DFT results

| Formula | Symmetry | Method | Ag 4d PDOS per atom integrated over occupied states | Centre of gravity of the occupied Ag 4d states with respect to the Fermi energy [eV] | Sn 5s PDOS per atom integrated over occupied states | Centre of gravity of the occupied Sn 5s states with respect to the Fermi energy [eV] | Sn 5p PDOS per atom integrated over occupied states | Centre of gravity of the occupied Sn 5p states with respect to the Fermi energy [eV] |
|---|---|---|---|---|---|---|---|---|
| CaAg6Sn6 | Immm | DFT (r2SCAN) | 9.8 | -5.36 | 1.7 | -7.22 | 2.9 | -3.17 |